First-principles data

Q: What does RPBE on r2SCAN geometries give for Y on W's site in WC [P-6m2] (remark: not checked against measurements; may not be converged with the cell's size)?
A: The solution energy of Y relative to bulk Y and bulk W is 3.92 eV.

Q: What does PBEsol on r2SCAN geometries give for Pt on N's site in Nb2N [P-31m] (the lowest of the inequivalent sites) (remark: not checked against measurements)?
A: The solution energy of Pt relative to bulk Pt and N2 is 7.18 eV.

Q: What does PBEsol on r2SCAN geometries give for Pt on Nb's site in NbB2 [P6/mmm] (remark: not checked against measurements)?
A: The solution energy of Pt relative to bulk Pt and bulk Nb is 3.89 eV.

Task: estimate the RPBE on rescaled r2SCAN geometries result for C trapped at a vacancy of N in Ta4N5 [I4/m] (the lowest of the inequivalent N sites, C next to 5 Ta, including the vacancy's formation, C taken from CH4 with release of H2, removed N referred to the pure element) (remark: not checked against measurements).
Answer: dissolution energy neglecting zero-point vibrations 2.31 eV and solution energy with zero-point vibrational energy (ZPVE) evaluated at the r2SCAN level 1.79 eV

Q: What does r²SCAN give for an interstitial Ti in organosilicate glass (SiCOH) with a methyl-to-Si ratio of 1 (+1 charge state, Fermi level at the middle of the gap, averaged over supercells using the most stable site in each) (remark: not checked against measurements; the glass is a bond-switching model)?
A: The E_sol (ref. bulk Ti) is 1.67 eV and the formation energy with μ_Ti set to the energy of an isolated Ti atom is -2.97 eV.

Task: estimate the HSE06 on r2SCAN geometries result for Sn_i in amorphous TiO2 (+2 charge state, Fermi level at the middle of the gap, averaged over supercells using the most stable site in each) (remark: not checked against measurements; a learned potential made the glass).
Answer: formation energy with μ_Sn set to the energy of an isolated Sn atom -4.79 eV

Q: What does r²SCAN give for an extra Re atom in amorphous W64B20N16 (relaxed from the largest voids, mean over sites) (remark: not checked against measurements; a learned potential made the glass)?
A: The E_sol (ref. bulk Re) is 0.78 eV.

Task: estimate the RPBE on r2SCAN geometries result for K on Pd's site in Pd2Si [P-62m] (the lowest of the inequivalent sites) (remark: not checked against measurements).
Answer: solution energy of K relative to bulk K and bulk Pd 2.60 eV

Task: estimate the r²SCAN result for Nb_i in amorphous TaN (optimized from starting points in the largest free-volume pockets, avg. over sites) (remark: not checked against measurements; a learned potential made the glass; an estimate, as the glass settled further at some sites).
Answer: E_sol (ref. bulk Nb) 0.32 eV

Task: estimate the RPBE on r2SCAN geometries result for Sn on Al's site in RhAl [Pm-3m] (rich limits set by the pure elements or spontaneous vacancies, ignoring other compounds) (remark: not checked against measurements).
Answer: solution energy of Sn under Rh-rich conditions, relative to bulk Sn 0.35 eV and solution energy of Sn under Al-rich conditions, relative to bulk Sn 1.94 eV

Q: What does PBEsol on rescaled r2SCAN geometries give for Cl bound to the Ti vacancy in hexagonal titanium diboride (TiB2) [P6/mmm] (Cl with 6 B and 2 Ti neighbors, incl. vacancy formation, μ_Cl from HCl with H2 released, μ_Ti from pure Ti) (remark: not checked against measurements)?
A: The dissolution energy neglecting zero-point vibrations is 10.98 eV and the solution energy with zero-point vibrational energy (ZPVE) evaluated at the r2SCAN level is 10.98 eV.

Task: estimate the PBEsol on r2SCAN geometries result for Ir_i in amorphous GeO2 (-1 charge state, Fermi level at the middle of the gap, averaged over supercells using the most stable site in each) (remark: not checked against measurements; a learned potential made the glass).
Answer: E_sol (ref. bulk Ir) 3.80 eV and formation energy with μ_Ir set to the energy of an isolated Ir atom -4.57 eV

Task: estimate the r2SCAN+rVV10 on rescaled r2SCAN geometries result for Cl trapped at a vacancy of Si in WSi2 [I4/mmm] (Cl next to 5 W and 5 Si, including the vacancy's formation, Cl taken from Cl2 gas, removed Si referred to the pure element) (remark: not checked against measurements; vacancy energies converge slowly with the cell's size in this crystal).
Answer: dissolution energy neglecting zero-point vibrations 4.00 eV and solution energy with zero-point vibrational energy (ZPVE) evaluated at the r2SCAN level 4.04 eV

Task: estimate the r2SCAN+rVV10 on rescaled r2SCAN geometries result for an O_i center in cubic zirconium carbide (ZrC) [Fm-3m] (energetically most favorable site, O dislodges C and takes its place, 6 Zr and 1 C around O, host C moved off regular sites, for H2O decomposing to dissolved O and free H2) (remark: not checked against measurements).
Answer: dissolution energy neglecting zero-point vibrations 1.12 eV and solution energy with zero-point vibrational energy (ZPVE) evaluated at the r2SCAN level 0.88 eV

Task: estimate the RPBE on rescaled r2SCAN geometries result for a F_i center in hexagonal niobium nitride (NbN) [P-6m2] (lowest-energy site, F coordinated by 3 Nb and 6 N, relative to gas-phase F2) (remark: not checked against measurements).
Answer: dissolution energy neglecting zero-point vibrations 1.15 eV and solution energy with zero-point vibrational energy (ZPVE) evaluated at the r2SCAN level 1.23 eV

Task: estimate the PBEsol on rescaled r2SCAN geometries result for a S_i center in cubic titanium carbide (TiC) [Fm-3m] (preferred site, S chemical potential from S2(g)) (remark: not checked against measurements; the lowest interstitial has a host atom off its site, which may take a high barrier to reach; in the undisturbed crystal it would dissolve less, bind to vacancies much more strongly and perhaps move faster).
Answer: dissolution energy neglecting zero-point vibrations 1.91 eV and solution energy with zero-point vibrational energy (ZPVE) evaluated at the r2SCAN level 1.97 eV